Relaxed structures from a DFT study of the reaction H2* → 2 H* on Si-terminated IrSi(011) (axes b < a < c) precovered with 8.9 Cl per nm²

They can include metastable forms and reference structures, such as a clean host or a free molecule. Learned potentials proposed many of the starting structures, and made any amorphous part.

A slab (Cl14Ir48Si48), relaxed in rev-vdW-DF2 with the first 48 atoms held:
110
Lattice="13.176 0 0 -5.5698 11.9409 0 0 0 22.5" pbc="T T F"
Si 6.923 2.416 6
Si -0.296 2.818 6
Si 2.237 5.401 6
Si 8.194 5.803 6
Si -2.449 8.386 6
Si 3.507 8.788 6
Si 6.04 11.371 6
Si -1.179 11.774 6
Ir 0.398 0.6 6.788
Ir 4.62 2.107 6.788
Ir 8.888 3.585 6.788
Ir -0.066 5.092 6.788
Ir 4.201 6.571 6.788
Ir 8.423 8.078 6.788
Ir -0.485 9.556 6.788
Ir 3.737 11.063 6.788
Ir 6.696 0.194 7.05
Ir 10.963 1.672 7.05
Ir 2.009 3.179 7.05
Ir 6.277 4.657 7.05
Ir -2.677 6.164 7.05
Ir 1.59 7.643 7.05
Ir 5.812 9.15 7.05
Ir -3.096 10.628 7.05
Si 2.703 0.961 7.837
Si 8.66 1.364 7.837
Si 11.193 3.947 7.837
Si 3.973 4.349 7.837
Si 6.506 6.932 7.837
Si -0.713 7.334 7.837
Si 1.82 9.917 7.837
Si 7.777 10.319 7.837
Si 12.434 0.724 8.916
Si 5.215 1.126 8.916
Si 7.747 3.709 8.916
Si 0.528 4.111 8.916
Si 3.061 6.694 8.916
Si 9.018 7.096 8.916
Si -1.625 9.68 8.916
Si 4.331 10.082 8.916
Ir 10.131 0.415 9.704
Ir 1.222 1.894 9.704
Ir 5.444 3.401 9.704
Ir 9.712 4.879 9.704
Ir 0.758 6.386 9.704
Ir 5.025 7.864 9.704
Ir -3.929 9.371 9.704
Ir 0.339 10.849 9.704
Ir 7.527 1.496 9.948
Ir 7.123 5.967 9.88
Ir -1.851 7.479 9.88
Ir 3.323 0.011 10.001
Ir -1.361 2.983 9.989
Ir 2.841 4.515 9.998
Ir 2.425 8.956 9.965
Ir 6.656 10.479 9.986
Si 9.532 2.648 10.743
Si -1.188 5.279 10.737
Si 4.849 5.649 10.708
Si 7.308 8.248 10.744
Si 3.5 2.315 10.757
Si 0.12 8.613 10.771
Si 2.638 11.237 10.764
Si -4.524 11.606 10.785
Si 0.154 2.094 11.847
Si 1.36 5.475 11.841
Si 3.934 8.064 11.824
Si -0.746 11.018 11.829
Si 5.215 11.492 11.841
Si 6.096 2.495 11.858
Si 8.613 5.091 11.898
Si -3.292 8.463 11.861
Ir 6.288 4.801 12.444
Ir -2.555 6.261 12.477
Ir 6.779 0.28 12.562
Ir 2.092 3.272 12.643
Ir 1.649 7.745 12.576
Ir 5.88 9.248 12.593
Ir -3.034 10.719 12.62
Ir 11.03 1.81 12.66
Ir 8.369 2.841 12.717
Ir 7.964 7.301 12.743
Ir 4.156 1.309 12.765
Ir -0.546 4.355 12.845
Ir 3.692 5.818 12.778
Ir 3.287 10.335 12.839
Ir 7.533 11.803 12.845
Ir -0.946 8.827 12.863
Si 8.99 0.677 13.649
Si 4.428 3.634 13.617
Si 10.288 4.066 13.618
Si 5.745 6.849 13.627
Si 1.936 0.957 13.691
Si -0.489 6.621 13.719
Si 8.114 9.549 13.665
Si 1.064 9.892 13.699
Cl 5.539 0.611 14.677
Cl 0.841 3.646 14.732
Cl 2.482 6.751 14.685
Cl 4.679 9.575 14.715
Cl -2.204 9.754 14.743
Cl 11.87 0.846 14.75
Cl 8.797 0.828 15.703
Cl 4.541 3.605 15.677
Cl 9.985 4.263 15.651
Cl 5.947 6.74 15.677
Cl 7.991 9.543 15.731
Cl 2.042 0.868 15.755
Cl -0.573 6.64 15.782
Cl 1.16 9.791 15.764
